Computed values

Within r2SCAN+U+rVV10, MoHCl2 [Cmcm] is found to have a maximum local magnetic moment of 1.35 Bohr magnetons, a saturation magnetisation μ_0M_s of 0.00 T and a lowest energy among non-FM spin configurations, referenced to FM of -182.1 meV per magnetic atom.
Within r2SCAN+U, TcNiF6 [P-31c] is found to have a maximum local magnetic moment of 1.75 Bohr magnetons, a saturation magnetisation μ_0M_s of 0.12 T and a lowest energy among non-FM spin configurations, referenced to FM of -21 meV per magnetic atom.